First-principles data

At the TASK level, InTaF6 [Fm-3m] shows a hole mass (harmonic mean over directions) of 1.319 m_e. At the DFT (r2SCAN) level, Ag<sub>3</sub>O [P-31m, trigonal] shows a lattice constant a of 5.323 Å, a lattice constant c of 4.969 Å, a density of 9.248 g/cm³ and a mean distance to the nearest neighbour of 2.302 Å. As measured, it has a = 5.318, c = 4.951 Å. At the DFT (r2SCAN) level, Li<sub>4</sub>SrN<sub>2</sub> [I4<sub>1</sub>/amd, tetragonal] shows a calculated smallest direct gap of 1.623 eV. At the DFT-PBEsol level, RbLiMgS<sub>2</sub> [I-4m2, tetragonal] shows a hole mass (harmonic mean over directions) of 1.266 m_e, a shear modulus (Hill average) of 15.56 GPa, a Young's modulus (Hill average) of 39.29 GPa, an elastic constant C11 of 68.44 GPa and an elastic constant C12 of 9.44 GPa. According to hybrid DFT (HSE06), RbK2TlI4 [P2/m] has an elastic Debye temperature of 111.4 K. According to DFT-PBEsol, FrKF<sub>2</sub> [R-3m, rhombohedral] (remark: without LO-TO splitting) has a highest zone-center phonon frequency of 238 cm-1. At the DFT (r2SCAN) level, B<sub>5</sub>P<sub>3</sub>Sb<sub>2</sub> [R3m, rhombohedral] ((0001) biaxial strain, ε<sub>∥</sub> = +3%, ε<sub>⊥</sub> = 0) (remark: without LO-TO splitting) shows a highest zone-center phonon frequency of 773 cm-1. At the DFT-PBEsol level, Sr<sub>2</sub>AlO<sub>3</sub>H [I4mm, tetragonal] (-3% (110) biaxial strain) (remark: doubtful: two programs disagree under PBEsol) shows an energy relative to the unstrained cell of 19.30 meV/atom.